{"compound": "AlInAu4", "space_group": "C2/m, monoclinic", "method": "r2SCAN meta-GGA", "resistivity times mean free path along worst axis [×10⁻¹⁶ Ω m²]": 12.1}
{"compound": "Bi2LaK3S6", "space_group": "C2/m, monoclinic", "method": "r²SCAN + SOC", "valence spin splitting [meV]": 0.00, "valence spin splitting coefficient α [eV Å]": 0.00, "conduction spin splitting [meV]": 0.00, "conduction spin splitting coefficient α [eV Å]": 0.00}
{"compound": "C12H8Cl2N2", "space_group": "P2_1/c, monoclinic", "method": "r²SCAN+rVV10", "electrons per atom (filled shells, Cl 3p)": 5.1, "band centre from the valence band top (filled shells, Cl 3p) [eV]": -3.35}
{"compound": "Zr3PtP", "space_group": "Cmcm", "method": "r2SCAN meta-GGA", "elastic constant (C44) [GPa]": 63.0, "elastic constant (C55) [GPa]": 66.2, "elastic constant (C66) [GPa]": 78.4}
{"compound": "Rb2CaThSe4", "space_group": "P2/m", "method": "r²SCAN+rVV10", "gap slope with pressure [meV/GPa]": -35.4, "theoretical gap slope with log volume [eV]": 1.30, "theoretical least direct gap slope with log volume [eV]": 1.67, "hydrostatic bulk modulus [GPa]": 36.6}
{"compound": "MoKP2O7", "space_group": "P2_1/c, monoclinic", "method": "r²SCAN+U", "mean Bader charge (K) [e]": 0.90, "mean Bader charge (Mo) [e]": 2.13, "mean Bader charge (P) [e]": 3.88, "mean Bader charge (O) [e]": -1.54}
{"compound": "Mg2Al7", "space_group": "P-31m", "method": "r2SCAN meta-GGA", "interband ε2 (0.5 eV)": 136, "interband ε2 (0.75 eV)": 92, "interband ε2 (1 eV)": 57, "interband ε2 (1.25 eV)": 44, "interband ε2 (1.5 eV)": 35, "interband ε2 (2 eV)": 22}
{"compound": "C12H17NO3", "space_group": "P-1, triclinic", "method": "r²SCAN+rVV10", "field gradient Vzz (N) [×10²¹ V/m²]": -15.0, "field gradient's asymmetry (N)": 0.81, "quadrupole coupling size (N) [MHz]": 7.41, "highest NQR line (N) [MHz]": 7.05}
{"compound": "Y2V2Co15", "space_group": "R-3m", "method": "r2SCAN meta-GGA", "mean Bader basin volume (Y) [Å³]": 14.1, "mean Bader basin volume (V) [Å³]": 10.3, "mean Bader basin volume (Co) [Å³]": 12.9}
{"compound": "Sc5Sn3As", "space_group": "P63/mcm", "method": "r2SCAN meta-GGA", "volume [Å³ per atom]": 22.3}
{"compound": "Ni6Fe2Cr", "space_group": "Fmmm, orthorhombic", "method": "r2SCAN meta-GGA", "theoretical band gap [eV]": 0.00}
{"compound": "ZnTeO4", "space_group": "Pnc2", "method": "r2SCAN meta-GGA", "elastic constant (C44) [GPa]": 134, "elastic constant (C55) [GPa]": 48.8, "elastic constant (C66) [GPa]": 75.5}